Computed values

SiGe5N8 [I-4, no. 82] by GGA-PBE -> ε_s 11.6
PdTiSi2 [P2_1/m, no. 11] by PET-MAD-S 1.6 (machine-learned potential) -> wavenumber of the lowest-lying optical phonon at the Brillouin zone centre (negative if imaginary) 74.99 cm^-1
AlInO3(010) [Cc, no. 9], 9.1 Å slab by RPBE -> theoretical direct band gap 2.169 eV
MoWTe4 [Cm, no. 8], sheet, 4L by HSE06@PBE -> theoretical E_gap 1.34 eV
Fe4TeSeO12 [Cmmm, no. 65] by GGA-PBEsol -> density ρ 6.032 g cm⁻³, mean NN distance 1.875 Å, cell parameter a 6.212 Å, length of lattice vector b 6.218 Å, cell parameter along the c axis 8.866 Å, mean bond length at the Te site for 6-fold coordination 1.984 Å
AlInSc2YN5 [Imm2, no. 44] by SevenNet-l3i5 (machine-learned potential) -> ω_max(Γ) of the simulation cell 644.1 cm^-1
HfMoN2 [P-6m2] by PET-OMat-S (machine-learned potential) -> C44 171.2 GPa, Poisson's ratio (Voigt–Reuss–Hill average) 0.247, longitudinal sound velocity v_l (polycrystalline) 6.856 km/s, shear sound speed (polycrystalline) 3.976 km/s, θ_D from the mean sound velocity 592.0 K
rocksalt barium sulfide, V_Ba^0, cell size N_atoms = 32 by r2SCANh -> theoretical largest eigenvalue gap in the neighborhood of the Fermi level 2.643 eV, total spin moment per cell 2 Bohr magnetons, maximum site-projected spin moment 0.162 Bohr magnetons [observed: undoped BaS (NaCl type, Fm-3m): band gap = 3.81 eV (single crystal, 2 K, indirect, X conduction band to Γ valence band)]